Calculated properties

DFT (r2SCAN) gives a neutral Ag self-interstitial in Ag₇Al (P1̄) (24-atom supercell) a density of states N(E) averaged over approximately EF ± 0.4 eV of 0.249 states/eV per atom. DFT (PBEsol) gives Ni₉Sn₂W (P4/mmm) a density of states N(E) averaged over approximately EF ± 0.4 eV of 0.775 states/eV per atom. r²SCAN+rVV10 predicts that Fe₁₀Si₂Zr (C2/m) has a density of states N(E) averaged over approximately EF ± 0.4 eV of 0.536 states/eV per atom, a spin polarisation of the electronic states near the Fermi level of -17.74 % and a largest on-site spin moment of 2.847 μB. DFT (r2SCAN) predicts that SrYNi2Ge4 (C2) has a density of states N(E) averaged over approximately EF ± 0.4 eV of 0.395 states/eV per atom. LAK gives CaPt₄Sn₂Y (P6̄m2) a density of states N(E) averaged over approximately EF ± 0.4 eV of 0.449 states/eV per atom. DFT (PBEsol) gives CoNi₂RhRu₂ (Cm) (remark: doubtful: it relaxed to a cell whose proportions differ from the given one's by over 8%) a density of states N(E) averaged over approximately EF ± 0.4 eV of 1.436 states/eV per atom, a spin polarisation of the electronic states near the Fermi level of -7.22 %, a largest on-site spin moment of 1.363 μB and a RhCo₃Ni₂–RhRu₃Ni₂ mixing energy (Amm2 endmembers as reference) of 25.61 meV per atom. rMS-RPBEl predicts that BiGaGe₃Te₆ (Cm) has a density of states N(E) averaged over approximately EF ± 0.4 eV of 0.328 states/eV per atom. DFT (PBEsol) gives a Ca dopant on a Mg site in In₇Mg (Fm3̄m) (sublattice concentration 1/4) (remark: doubtful) a density of states N(E) averaged over approximately EF ± 0.4 eV of 0.516 states/eV per atom. AM05 gives CaGa₆Pd₄ (P6̄m2) a density of states N(E) averaged over approximately EF ± 0.4 eV of 0.353 states/eV per atom. hybrid DFT (HSE06) predicts that Pd8AuSn2 (P-1) has a density of states N(E) averaged over approximately EF ± 0.4 eV of 0.312 states/eV per atom. DFT (PBEsol) gives AuBa₂Zn₃ (Fmmm) a density of states N(E) averaged over approximately EF ± 0.4 eV of 0.672 states/eV per atom. HISS predicts that CHfNTi (P4mm) has a density of states N(E) averaged over approximately EF ± 0.4 eV of 0.209 states/eV per atom. DFT (r2SCAN) gives a Cd dopant on a Pd site (12-fold site) in AlHfPd₅ (P4/mmm) (sublattice concentration 1/20) a density of states N(E) averaged over approximately EF ± 0.4 eV of 0.136 states/eV per atom. hybrid DFT (HSE06) predicts that a neutral H interstitial in Cr₄W (I4/m) (25-atom supercell) has a density of states N(E) averaged over approximately EF ± 0.4 eV of 0.434 states/eV per atom. DFT (r2SCAN) predicts that a Pb dopant on a Ge site in BFe₆Ge₂ (P6̄2m) (sublattice concentration 1/6) has a density of states N(E) averaged over approximately EF ± 0.4 eV of 0.471 states/eV per atom, a spin polarisation of the electronic states near the Fermi level of -60.07 %, a total spin magnetic moment of the cell of 41.73 μB and a largest on-site spin moment of 2.597 μB. hybrid DFT (HSE06) gives a neutral B interstitial in MgAu2Sn (P4/mmm) (32-atom cell) a density of states N(E) averaged over approximately EF ± 0.4 eV of 0.273 states/eV per atom.